Q: What does DFT-PBEsol give for tetragonal Hf1 Sc1 Sn1 (space group P4/nmm)?
A: The magnetic moment per atom is 0.00 μB per atom.

Task: estimate the rev-vdW-DF2 result for rhombohedral C1 Cl2 Ho2 (space group R3̄m).
Answer: average volume per atom 21.2 Å³ per atom

Q: What does r2SCAN+U give for Zn2Al3CrO8 (space group R-3m)?
A: The bulk modulus B is 208 GPa.

Task: estimate the DFT-r2SCAN result for tetragonal O6 Sr1 Ta4 (space group P4/mmm).
Answer: transport spin polarization (negative if minority spins dominate) 0.00 %, smallest principal plasma frequency 2.87 eV, maximum plasma frequency over all directions 3.49 eV, resistivity–mean free path product 26.3 10⁻¹⁶ Ω m², resistivity–mean free path product along the most favorable axis 25.1 10⁻¹⁶ Ω m² and resistivity–mean free path product along the least favorable axis 29.0 10⁻¹⁶ Ω m²

Q: What does Boltzmann equation in r2SCAN give for hexagonal C1 Ca1 F1 K1 O3 (space group P6̄m2)?
A: The mean phonon Γ/ω at room temperature (r2SCAN BTE) is 10.18 %.

Task: estimate the DFT-r2SCAN result for tetragonal Nb8 Os1 (211) (space group I4/mmm).
Answer: WF 3.96 eV

Q: What does Meep, on r2SCAN give for monoclinic Fe2 Pt5 (space group C2/c)?
A: The 248 nm extinction ratio as a wire-grid polarizer is 22.1 dB and the wire grid polarizer transmission (248 nm) is 46 %.

Task: estimate the DFT-r2SCAN result for Pr3Rh2Sn7 (space group Cmmm).
Answer: calculated density 8.00 g/cc, formation energy with respect to competing phases 8 meV atom⁻¹ and DOS at EF 0.48 per eV per atom